{"formula": "Cs3TlICl5", "sg": "F-43m", "xc": "r²SCAN", "formation energy per atom [eV/atom]": -1.64}
{"formula": "LiSrP", "sg": "P63/mmc", "xc": "HSEsol", "formation energy per atom [eV/atom]": -1.11}
{"formula": "LiSrInN2", "sg": "P3m1", "xc": "r²SCAN", "formation energy per atom [eV/atom]": -0.52}
{"formula": "Bi3O3ClF2", "sg": "P4/nmm", "xc": "GGA-PBE", "formation energy per atom [eV/atom]": -1.61}
{"formula": "VSiSb", "sg": "P4/nmm", "xc": "GGA-PBE", "formation energy per atom [eV/atom]": -0.29}
{"formula": "MoSbO4", "sg": "I41md", "xc": "r2SCAN+U", "formation energy per atom [eV/atom]": -1.82}
{"formula": "Li2PtAs2", "sg": "P21/c", "xc": "r2SCAN+rVV10", "formation energy per atom [eV/atom]": -0.71}
{"formula": "BaUTiO6", "sg": "P4/nmm", "xc": "r2SCAN+U", "formation energy per atom [eV/atom]": -3.29}